First-principles data

Crystal & Space group & Case & Method & Remark & Result \\
\hline
intermetallic Nb$_{3}$Rh & Pm$\bar{3}$n & gold at the rhodium position, 6.25% Au & optB88-vdW & - & density of states within about 0.4 eV of the Fermi level 0.951 states/eV per atom \\
intermetallic Ru$_{3}$Pd$_{3}$Al$_{5}$Ga & Cmm2 & - & DFT (PBEsol) & - & density of states within about 0.4 eV of the Fermi level 0.248 states/eV per atom; energy of mixing from RuPdGa2 and RuPdAl2 in the P4/mmm structure -0.631 meV/atom \\
B11 TiAu & P4/nmm & As substituting for Ti, 1 in 16 & r2SCAN meta-GGA & - & density of states within about 0.4 eV of the Fermi level 0.540 states/eV per atom \\
Sc$_{7}$CBr$_{12}$ & R3 & - & optB86b-vdW & doubtful: a missing or small moment may come from starting with too little spin, or none & density of states within about 0.4 eV of the Fermi level 0.416 states/eV per atom \\